monoclinic Ag₅Au₂Pd₅ (No. 12)
functional: r²SCAN
electron occupation of the 4d subshell per palladium atom: 9.5
EF-referenced center of mass of the occupied Pd 4d partial DOS: -2.01 eV
electron occupation of the 4d subshell per silver atom: 9.8
EF-referenced center of mass of the occupied Ag 4d partial DOS: -4.35 eV
electron occupation of the 5d subshell per gold atom: 9.8
EF-referenced center of mass of the occupied Au 5d partial DOS: -4.09 eV

orthorhombic Ba₂GaS₅Sn (No. 36)
functional: r2SCAN+rVV10
electron occupation of the 5p subshell per barium atom: 6.0
EF-referenced center of mass of the occupied Ba 5p partial DOS: -13.07 eV
electron occupation of the 4s subshell per gallium atom: 1.0
EF-referenced center of mass of the occupied Ga 4s partial DOS: -8.37 eV
electron occupation of the 4p subshell per gallium atom: 1.7
electron occupation of the 5s subshell per tin atom: 1.5

tetragonal AlFe₂GaRh₂Zr₂ (No. 115)
functional: r²SCAN
electron occupation of the 4d subshell per zirconium atom: 3.1
EF-referenced center of mass of the occupied Zr 4d partial DOS: -2.65 eV
electron occupation of the 3d subshell per iron atom: 6.8
EF-referenced center of mass of the occupied Fe 3d partial DOS: -2.22 eV
electron occupation of the 4d subshell per rhodium atom: 8.3
EF-referenced center of mass of the occupied Rh 4d partial DOS: -3.02 eV

triclinic C₁₂H₂₆Br₂N₂O₂ (No. 2)
functional: r2SCAN+rVV10
electron occupation of the 2p subshell per carbon atom: 2.9
C 2p-band center vs. VBM (occupied states): -4.49 eV
electron occupation of the 1s subshell per hydrogen atom: 0.6
H 1s-band center vs. VBM (occupied states): -4.96 eV
electron occupation of the 2p subshell per oxygen atom: 4.7
O 2p-band center vs. VBM (occupied states): -3.43 eV

Sr2ZnGe2OS6 (P-421m)
functional: r²SCAN
electron occupation of the 2p subshell per oxygen atom: 5.0
O 2p-band center vs. VBM (occupied states): -3.77 eV
electron occupation of the 3p subshell per sulfur atom: 4.9
S 3p-band center vs. VBM (occupied states): -1.61 eV

monoclinic Fe₂O₉Sr₃Tc (No. 12)
functional: r2SCAN+U
electron occupation of the 3d subshell per iron atom: 5.7
EF-referenced center of mass of the occupied Fe 3d partial DOS: -6.04 eV
electron occupation of the 4d subshell per technetium atom: 4.4
EF-referenced center of mass of the occupied Tc 4d partial DOS: -5.66 eV
electron occupation of the 2p subshell per oxygen atom: 5.1
EF-referenced center of mass of the occupied O 2p partial DOS: -3.41 eV

hexagonal PtS₃Y₈ (No. 186)
functional: r2SCAN+rVV10
electron occupation of the 4d subshell per yttrium atom: 2.0
EF-referenced center of mass of the occupied Y 4d partial DOS: -1.98 eV
electron occupation of the 5d subshell per platinum atom: 8.9
EF-referenced center of mass of the occupied Pt 5d partial DOS: -4.01 eV
electron occupation of the 3p subshell per sulfur atom: 4.6
EF-referenced center of mass of the occupied S 3p partial DOS: -5.16 eV

orthorhombic ordered MnAs₀.₅P₀.₅ (No. 59)
functional: r²SCAN
electron occupation of the 3p subshell per phosphorus atom: 4.1
EF-referenced center of mass of the occupied P 3p partial DOS: -4.11 eV

tetragonal BiCeO₂Pu (No. 107)
functional: r²SCAN
electron occupation of the 6p subshell per bismuth atom: 3.5
EF-referenced center of mass of the occupied Bi 6p partial DOS: -1.89 eV
electron occupation of the 6d subshell per plutonium atom: 1.6
EF-referenced center of mass of the occupied Pu 6d partial DOS: -4.36 eV
electron occupation of the 5f subshell per plutonium atom: 5.2
EF-referenced center of mass of the occupied Pu 5f partial DOS: -1.14 eV

trigonal MgNpO₆Th (No. 163)
functional: r2SCAN+U
electron occupation of the 5f subshell per neptunium atom: 3.5
Np 5f-band center vs. VBM (occupied states): -1.45 eV
electron occupation of the 2p subshell per oxygen atom: 4.7
O 2p-band center vs. VBM (occupied states): -2.14 eV

GaNpSn2Br8 (P2/m)
functional: r2SCAN+U
electron occupation of the 4s subshell per gallium atom: 2.0
Ga 4s-band center vs. VBM (occupied states): -3.37 eV
electron occupation of the 4p subshell per gallium atom: 0.9
electron occupation of the 6d subshell per neptunium atom: 1.7
electron occupation of the 5f subshell per neptunium atom: 4.2
Np 5f-band center vs. VBM (occupied states): -0.71 eV

monoclinic Ag₂Na₂NpS₄ (No. 12)
functional: r²SCAN
electron occupation of the 4d subshell per silver atom: 9.8
Ag 4d-band center vs. VBM (occupied states): -3.69 eV
electron occupation of the 6d subshell per neptunium atom: 2.4
electron occupation of the 5f subshell per neptunium atom: 4.0
Np 5f-band center vs. VBM (occupied states): -0.84 eV
electron occupation of the 3p subshell per sulfur atom: 4.8

Tutton salt Rb₂Zn(SeO₄)₂·6H₂O
functional: r²SCAN
electron occupation of the 4p subshell per rubidium atom: 6.0
Rb 4p-band center vs. VBM (occupied states): -8.11 eV
electron occupation of the 3d subshell per zinc atom: 10
Zn 3d-band center vs. VBM (occupied states): -3.17 eV
electron occupation of the 1s subshell per hydrogen atom: 0.4
H 1s-band center vs. VBM (occupied states): -6.62 eV

monoclinic Hf₂In₃N₃Zr₄ (No. 15)
functional: r²SCAN
electron occupation of the 5d subshell per hafnium atom: 2.7
EF-referenced center of mass of the occupied Hf 5d partial DOS: -3.02 eV
electron occupation of the 4d subshell per zirconium atom: 2.8
EF-referenced center of mass of the occupied Zr 4d partial DOS: -2.76 eV
electron occupation of the 5s subshell per indium atom: 1.1
EF-referenced center of mass of the occupied In 5s partial DOS: -5.79 eV

Ca2Au3Al4Ge2 (Cmmm)
functional: r²SCAN
electron occupation of the 4p subshell per germanium atom: 3.3
EF-referenced center of mass of the occupied Ge 4p partial DOS: -3.09 eV

tetragonal AgAlSe₂ (No. 84)
functional: r2SCAN+rVV10
electron occupation of the 4d subshell per silver atom: 9.8
Ag 4d-band center vs. VBM (occupied states): -2.96 eV
electron occupation of the 3p subshell per aluminum atom: 1.7
electron occupation of the 4p subshell per selenium atom: 4.6
Se 4p-band center vs. VBM (occupied states): -2.35 eV